Computed values

EAM (force field) run on Ni7Al (I4/mmm), (100) plane strained biaxially by -1.5% finished: V/N = 10.8 Å³ per atom
r2SCAN meta-GGA run on ordered Sc4ZrZn0.5Hg0.5 (I4/mmm), -2% [110] uniaxial strain finished: V/N = 22.9 Å³ per atom
GAM run on HfTiGeSi3 (C2) finished: V/N = 14.2 Å³ per atom
GGA-PBEsol run on Hf2TiRh (P4/mmm) finished: V/N = 17.8 Å³ per atom